| Crystal | Symmetry | Case | Theory | Remark | Substitution energy [eV] |
|---|---|---|---|---|---|
| intermetallic Hf5In2 | P-1, #2 | substitutional Zn impurity at the In site (ZnIn), substitution level 1/8 | PBEsol | - | 0.43 |
| BeAg2SiSe4 | I-4, #82 | substitutional Co impurity at the Ag site (CoAg) (site 1 of 2), substitution level 1/10 | HSE06 | doubtful: it includes the strain energy of another functional's geometry | 0.11 |
| α′-Ag3In | Pm-3m, #221 | substitutional Bi impurity at the Ag site (BiAg), substitution level 1/24 | rev-vdW-DF2 | doubtful: it includes the strain energy of another functional's geometry | 0.70 |
| PdAuO2 | P63/mmc | Ga substituting for Au, 1 in 8 | BLYP | doubtful: it includes the strain energy of another functional's geometry | -1.09 |
| TlGe3SbTe5 | Cm, #8 | substitutional Se impurity at the Te site (SeTe) (site 3 of 5), substitution level 1/15 | SevenNet-l3i5 (machine-learned potential) | - | -0.17 |
| TaNb3O10 | P1 | S substituting for O (site 2 of 10), 1 in 20 | r2SCAN+D3(BJ) | - | 3.74 |
| rubidium tin bromide RbSn2Br5 | Fmmm, #69 | substitutional Na impurity at the Rb site (NaRb), substitution level 1/4 | LDA | doubtful: it includes the strain energy of another functional's geometry | 0.98 |
| Mg3IrZn8 | P3m1 | Ag substituting for Mg (next to 4 Mg and 12 Zn), 1 in 9 | PBEsol | - | -0.12 |